First-principles data

compound; case; theory; CQ(⁷⁵As) [MHz]; site spin magnetisation (Voronoi-cell integration) [electrons]
GaAs; Cr atom occupying a Ga lattice site (Cr_Ga), charge -1, spin 2, about Cs symmetry, nucleus: As with 3 Ga at 2.41 to 2.44 Å and 1 Cr at 2.49 Å, 2.49 Å from the atom with the most spin, mean of 2 alike; DD-PBE0 on HSE06 geometries; -94.4; -0.018